First-principles data

We ran LAK on r2SCAN geometries on MgZnO2 (Pmc21) with Sn on 3.12% of the Zn sites (6.6×10²⁰ cm⁻³) (ordered alloy, periodic array of neutral dopants, at the undoped r2SCAN lattice, no spin-orbit coupling) (remark: not checked against measurements; one dopant per cell can't show mixed charge states) and found that its number of free carriers per dopant atom in the host bands is 0.00.

We ran LAK on r2SCAN geometries on InAs (F-43m) with Cl on 3.12% of the As sites (5.6×10²⁰ cm⁻³) (periodic array of neutral dopants, at the undoped r2SCAN+rVV10 lattice, site symmetry mm2, no spin-orbit coupling) (remark: not checked against measurements; the host is distorted throughout the cell; one dopant per cell can't show mixed charge states) and found that its number of free carriers per dopant atom in the host bands is 0.00.

We ran DFT-r2SCAN on Be-doped 3C-SiC (F-43m) with 3.12% of the C sites substituted (1.5×10²¹ cm⁻³) (periodic array of neutral dopants, at the undoped r2SCAN lattice, site symmetry -42m, no spin-orbit coupling) (remark: not checked against measurements; another form is close in energy, and other methods may prefer it; one dopant per cell can't show mixed charge states) and found that its number of free carriers per dopant atom in the host bands is 0.00.

We ran TASK on r2SCAN geometries on β-Ga2O3:B (C2/m, [B] = 6.3×10²⁰ cm⁻³, on 1.67% of Ga sites) (periodic array of neutral dopants, site beside 4 O, at the undoped r2SCAN lattice, site symmetry m, no spin-orbit coupling) (remark: not checked against measurements; another form is close in energy, and other methods may prefer it) and found that its number of free carriers per dopant atom in the host bands is 0.00.

We ran TASK on r2SCAN geometries on MgZnO2, Pmc2₁ phase, with 12.5% of Zn replaced by W (2.6 × 10^21 cm^-3) (ordered alloy, periodic array of neutral dopants, at the undoped r2SCAN lattice, site symmetry m, no spin-orbit coupling) (remark: not checked against measurements; the host is distorted throughout the cell; another form is close in energy, and other methods may prefer it; one dopant per cell can't show mixed charge states) and found that its number of free carriers per dopant atom in the host bands is 0.00.

When GaP (F-43m) with Al on 3.12% of the Ga sites (7.7×10²⁰ cm⁻³) (periodic array of neutral dopants, at the undoped r2SCAN lattice, no spin-orbit coupling) is calculated with LAK on r2SCAN geometries (remark: not checked against measurements), the number of free carriers per dopant atom in the host bands is 0.00.

When 3C-SiC (F-43m) with Zn on 3.12% of the C sites (1.5×10²¹ cm⁻³) (periodic array of neutral dopants, at the undoped r2SCAN lattice, no spin-orbit coupling) is calculated with TASK on r2SCAN geometries (remark: not checked against measurements; one dopant per cell can't show mixed charge states), the number of free carriers per dopant atom in the host bands is 0.00.

When Ge-substituted diamond (Fd-3m, Ge/(Ge+C) = 1.56%, Ge content 2.8×10²¹ cm⁻³) (periodic array of neutral dopants, at the undoped r2SCAN lattice, no spin-orbit coupling) is calculated with DFT-r2SCAN (remark: not checked against measurements), the number of free carriers per dopant atom in the host bands is 0.00.